We ran RPBE//rev-vdW-DF2 on the reaction (Cp)* → cyclo[CCHCHCHCH]* + H* on Si-terminated PtSi(011) (axes b < a < c) (remark: no saddle, as the path falls straight to the products) and found that its energy of the proposed path's top above the adsorbed reactant is 1.22 eV.

We ran ωB97M-V/SMD//B3LYP-D4 with 12 explicit outer waters on Cr(C<sub>3</sub>H<sub>4</sub>N<sub>2</sub>)(H<sub>2</sub>O)<sub>5</sub>³⁺ (aq) (octahedral, quartet, ligand bound by 1 ring N, protonated at ring N; ligand, in any protonation state: pyrazole) and found that its total intrinsic atomic orbital charge on the outer waters is 0.91 e.